Simulation summary

* ZrTaAlC (P6<sub>3</sub>mc): BEEF-vdW cell volume per atom 15.7 Å³/atom
* Hf<sub>3</sub>CO<sub>2</sub> (Immm), -1% equibiaxial strain in (001): GGA-PBEsol minimum optical phonon frequency ω<sub>min</sub> at the Γ point (imaginary modes negative) 77.73 cm^-1